Simulation summary

1. Sr2CeRhO6 [P21/c]: r2SCAN nearest neighbours (Rh–O) 1.97 Å, nearest neighbours (Ce–O) 2.19 Å, nearest neighbours (Sr–O) 2.56 Å